{"compound": "manganese gallium tin carbide Mn₆GaSnC₂", "space_group": "P4/mmm", "method": "r2SCAN meta-GGA", "remark": "metallic, and in good metals electrons carry most of the heat", "ratio of bulk to shear moduli (K/G)": 1.60, "v_l [km/s]": 5.32, "transverse speed of sound [km/s]": 3.10, "v_m [km/s]": 3.44, "characteristic Debye temperature Θ [K]": 432, "minimum phonon thermal conductivity [W/(m·K)]": 1.1}